HISS predicts that missing O atom with S added, near the boundary of amorphous HfO2 on amorphous In2O3 (a-HfO2 side of interface 1, d = 2.0 Å) (remark: one site in one model; includes a wider rearrangement of the stack; the same calculation in HSE06 missed its lab check) has a defect level (+6/+2) above EV of a-In2O3 of 2.47 eV.